Computed values

Compound & Space group & Case & Theory & Remark & Result \\
\hline
Cu3Au-type Ir$_3$Nb(3 1 1) surface & - & 5.9 Å thick film & PBEsol & - & work function 4.68 eV \\
ordered CdSiAs$_{0.5}$P$_{1.5}$ & C2 & - & PBEsol & doubtful & static relative permittivity 14.0 \\
Ca2Pd6Si & R-3m & Pb substituting for Si, 1 in 4 & r2SCAN & - & substitutional energy 2.45 eV \\
SnTi$_3$ & Pm$\bar{3}$m & Mo dopant on a Sn site, site fraction 1/8 & r2SCAN & - & density of electronic states g(E) within roughly 0.4 eV on either side of the Fermi level 1.231 states/eV per atom \\